formula; space group; functional; result
AcPtSnO6; P-31c; r²SCAN; "Pt magnetic moment 0.31 μB; O magnetic moment 0.09 μB"
Fr2NpCl6; Fm-3m; r2SCAN+rVV10; Np magnetic moment 2.86 μB
EuNiH3; Pm-3m; r²SCAN; Eu magnetic moment 6.65 μB
EuGdAgTe3; P2_1/m; r2SCAN+rVV10; "Eu magnetic moment 6.89 μB; Gd magnetic moment 7.04 μB"
Rb3K2US6; C2/m; r2SCAN+rVV10; U magnetic moment -0.19 μB
NiIr7; Fm-3m; r²SCAN; Ni magnetic moment 1.15 μB
LiBaCrF6; P21/c; r2SCAN+U; Cr magnetic moment 2.39 μB
K2AgU2Se6; C2/m; r2SCAN+rVV10; U magnetic moment 1.68 μB